## Mn$_3$Cr$_2$SnP$_6$O$_{24}$ [#1]
r2SCAN+U results
energy above the ground-state hull: 95 meV/atom
density: 3.68 g cm⁻³
SOC-corrected formation energy: -2.290 eV atom⁻¹